DD-PBE0 predicts that an O vacancy holding one H in amorphous In-Ta oxide (In:Ta = 5:1) (site average) (remark: a learned potential made the glass; not checked against measurements; leaves out levels buried in the valence band, so may be too shallow) has a filled Kohn-Sham defect level relative to the conduction band minimum (charge -1) of -1.84 eV. r2SCAN predicts that an O vacancy holding one H in amorphous In-Zn oxide (In:Zn = 1:3) (site average) (remark: a learned potential made the glass; not checked against measurements; leaves out levels buried in the valence band, so may be too shallow; some of its traps are shallow in r2SCAN, and may ionise in a larger cell) has a filled Kohn-Sham defect level relative to the conduction band minimum (charge -1) of 0.06 eV. DD-PBE0 predicts that an O vacancy holding one H in amorphous In-Ga-Mg oxide (In:Ga:Mg = 1:1:1) (mean over sites) (remark: a learned potential made the glass; not checked against measurements; leaves out levels buried in the valence band, so may be too shallow; some of its traps are shallow in r2SCAN, and may ionise in a larger cell) has a filled Kohn-Sham defect level relative to the conduction band minimum (charge -1) of -2.16 eV.